Simulation summary

* Zr8Zn4InGa3 (Immm): r2SCAN electronic DOS in a window of about ±0.4 eV centered on the Fermi energy 0.659 states/eV per atom
* intermetallic Pt2Ag5Au5 (Pmmm), -1% [010] uniaxial strain: r2SCAN electronic DOS in a window of about ±0.4 eV centered on the Fermi energy 0.344 states/eV per atom, strain energy per atom 0.425 meV per atom, longitudinal stress in uniaxial tension (+) or compression (−) -0.711 GPa
* intermetallic FeCdSn5 (Ama2): optPBE-vdW electronic DOS in a window of about ±0.4 eV centered on the Fermi energy 0.684 states/eV per atom
* ordered Ta0.25Nb1.75N (P3m1): HSE12s electronic DOS in a window of about ±0.4 eV centered on the Fermi energy 0.354 states/eV per atom
* intermetallic CrRu2Ni9 (P4/mmm): OFR2 electronic DOS in a window of about ±0.4 eV centered on the Fermi energy 1.359 states/eV per atom, spin polarisation near the Fermi level -9.51 %, largest atomic spin magnetic moment 2.686 μ_B
* intermetallic Pt10NiPd (C2/m): HSE06 electronic DOS in a window of about ±0.4 eV centered on the Fermi energy 0.656 states/eV per atom, largest atomic spin magnetic moment 1.420 μ_B
* ruthenium iridium oxide (RuIrO4) (Pmn21), (001) in-plane biaxial strain of +2.4%, no out-of-plane cell relaxation: LDA electronic DOS in a window of about ±0.4 eV centered on the Fermi energy 0.578 states/eV per atom, strain energy per atom 26.29 meV per atom, ⟨σ∥⟩ (tension positive) 16.26 GPa
* Cu9In2Ge (P4/mmm), +2% biaxial strain in the (110) plane, other dimensions held: LDA electronic DOS in a window of about ±0.4 eV centered on the Fermi energy 0.306 states/eV per atom, strain energy per atom 10.42 meV per atom, ⟨σ∥⟩ (tension positive) 6.230 GPa
* Lu6Se5 (C2/m), on the lattice of Sc6Se5: PBEsol electronic DOS in a window of about ±0.4 eV centered on the Fermi energy 0.477 states/eV per atom, G_VRH 44.74 GPa, E_Hill 119.2 GPa, Hill-averaged Poisson ratio 0.333, longitudinal wave velocity of the polycrystalline aggregate 4.105 km s⁻¹, aggregate shear-wave velocity VS 2.055 km s⁻¹
* intermetallic IrRh2Pt12 (I4/m), external pressure of 20 GPa: r2SCAN electronic DOS in a window of about ±0.4 eV centered on the Fermi energy 1.379 states/eV per atom
* NbSn4S6Se4 (P3m1): optB86b-vdW electronic DOS in a window of about ±0.4 eV centered on the Fermi energy 0.199 states/eV per atom
* La4AsSe7 (P-4m2): HSE06 electronic DOS in a window of about ±0.4 eV centered on the Fermi energy 0.137 states/eV per atom
* ordered EuRhAl4Si0.5Ge1.5 (I4mm): r2SCAN electronic DOS in a window of about ±0.4 eV centered on the Fermi energy 0.485 states/eV per atom, spin polarisation near the Fermi level 57.50 %, largest atomic spin magnetic moment 6.480 μ_B
* intermetallic Au7In2Ga2 (C2/m), (001) in-plane biaxial strain of -1.5%, no out-of-plane cell relaxation: r2SCAN electronic DOS in a window of about ±0.4 eV centered on the Fermi energy 0.264 states/eV per atom
* ordered Mo0.5W0.5Ru3Ge4 (R3): mBEEF electronic DOS in a window of about ±0.4 eV centered on the Fermi energy 0.569 states/eV per atom
* intermetallic VWMoPd (P4mm), P4mm site ordering, fraction of unlike pairs = 43%: r2SCAN electronic DOS in a window of about ±0.4 eV centered on the Fermi energy 0.652 states/eV per atom, total-energy difference E − E(ordered I4mm) -36.36 meV per atom
* lanthanum copper oxide (La3Cu2O7) (I4/mmm), cell parameters taken from La3Pd2O7: r2SCAN electronic DOS in a window of about ±0.4 eV centered on the Fermi energy 0.212 states/eV per atom
* intermetallic Ti6NbAl5 (Cmmm), biaxially strained by +0.8% in the (010) plane: HSE06 electronic DOS in a window of about ±0.4 eV centered on the Fermi energy 0.542 states/eV per atom, strain energy per atom 1.702 meV per atom, ⟨σ∥⟩ (tension positive) 2.039 GPa
* BeAg2SnTe4 (Fmm2): PBEsol electronic DOS in a window of about ±0.4 eV centered on the Fermi energy 0.266 states/eV per atom
* intermetallic CrAu2 (I4/mmm), +2.4% [001] uniaxial strain: LDA (VWN) electronic DOS in a window of about ±0.4 eV centered on the Fermi energy 0.730 states/eV per atom, largest atomic spin magnetic moment 3.281 μ_B
* intermetallic Ta5Ni (P63/mmc): BLYP electronic DOS in a window of about ±0.4 eV centered on the Fermi energy 0.937 states/eV per atom
* intermetallic YGa12 (Fm-3m): optB86b-vdW electronic DOS in a window of about ±0.4 eV centered on the Fermi energy 0.225 states/eV per atom
* intermetallic Zr2OsCo (R-3m): PBEsol (remark: not the ground state) electronic DOS in a window of about ±0.4 eV centered on the Fermi energy 0.661 states/eV per atom, largest atomic spin magnetic moment 0.875 μ_B
* intermetallic Li7Mg5Ni4Ag2 (Cm), biaxially strained by -0.5% in the (001) plane: PBEsol electronic DOS in a window of about ±0.4 eV centered on the Fermi energy 0.413 states/eV per atom, strain energy per atom 0.267 meV per atom, ⟨σ∥⟩ (tension positive) -0.557 GPa
* zirconium niobium carbide (ZrNbC) (P-3m1), external pressure of 10 GPa: r2SCAN electronic DOS in a window of about ±0.4 eV centered on the Fermi energy 0.636 states/eV per atom
* Hf2OsAl3 (P63/mmc): AM05 electronic DOS in a window of about ±0.4 eV centered on the Fermi energy 0.643 states/eV per atom
* copper germanium sulfide (Cm), ordered Imm2 structure: SCAN electronic DOS in a window of about ±0.4 eV centered on the Fermi energy 0.120 states/eV per atom
* rhenium platinum sulfide (RePt3S8) (C2/m): SOGGA electronic DOS in a window of about ±0.4 eV centered on the Fermi energy 0.365 states/eV per atom
* BaCaCu8P4 (C2/m): PBEsol electronic DOS in a window of about ±0.4 eV centered on the Fermi energy 0.352 states/eV per atom
* IrTl2SbO8 (Cmmm): AM05 electronic DOS in a window of about ±0.4 eV centered on the Fermi energy 0.283 states/eV per atom, spin polarisation near the Fermi level 24.65 %, largest atomic spin magnetic moment 0.483 μ_B
* intermetallic Sr4Ni3PdIn4 (Pm), biaxially strained by -1% in the (010) plane: PBEsol electronic DOS in a window of about ±0.4 eV centered on the Fermi energy 0.628 states/eV per atom, ⟨σ∥⟩ (tension positive) -0.789 GPa
* Ni3Pd3AgBi (Amm2), spins ferromagnetic: SCAN+rVV10 electronic DOS in a window of about ±0.4 eV centered on the Fermi energy 0.786 states/eV per atom, spin polarisation near the Fermi level -46.32 %, largest atomic spin magnetic moment 0.529 μ_B